According to LAK on r2SCAN geometries, a Ga atom (bonded to 5 O; 3.85 Å from the defect) at an O vacancy holding one H (charge +1; as H on metal; the missing O was bonded to 2 Ga and 1 Zn; nearest metals Ga at 2.0 Å, Ga at 2.0 Å, Zn at 2.6 Å, Ga at 3.1 Å and Ga at 3.3 Å) in gallium zinc oxide (amorphous, 5 Ga per 1 Zn) (remark: such values missed their lab check; a learned potential made the glass) has a quadrupole coupling C_Q of ⁷¹Ga of -8.1 MHz.